crystal; space group; method; result
P2SbSeY4; #10; HSE06; average DOS within approximately ±0.2 eV of the Fermi level 0.221 states/eV per atom
Ru2Ta; #139; HSE06; "average DOS within approximately ±0.2 eV of the Fermi level 0.482 states/eV per atom; Fermi-surface average of v_F 5.669 10⁵ m/s"
ScRhCuSi; F-43m; r2SCAN; "average DOS within approximately ±0.2 eV of the Fermi level 0.495 states/eV per atom; Fermi-surface average of v_F 4.582 10⁵ m/s; direction-averaged Drude plasma frequency 4.466 eV; direction-averaged ρλ 11.85 10⁻¹⁶ Ω m²"
GaHfPt2; #194; HSE06; average DOS within approximately ±0.2 eV of the Fermi level 0.303 states/eV per atom